First-principles data

Crystal; Method; Remark; Result
BaBiO3(010) covered by WSi2(101); r2SCAN+rVV10; this method failed a lab check: work of separation; work of separation 2.44 J/m²
BaSnO3(100) covered by SrF2(110), lattice match 4; r2SCAN+rVV10; -; "work of separation 0.974 J/m²; closest atomic contact across the interface 2.13 Å; interface dipole potential step ΔV -1.05 eV"
BaSnO3(110) covered by LaYO3(100); r2SCAN+rVV10; -; "work of separation 2.80 J/m²; closest atomic contact across the interface 2.08 Å; interface dipole potential step ΔV -0.706 eV"
P63/mmc Ti3SiC2(0001) on I-42d CuAlS2(101); r2SCAN+rVV10; this method failed a lab check: work of separation; work of separation 2.61 J/m²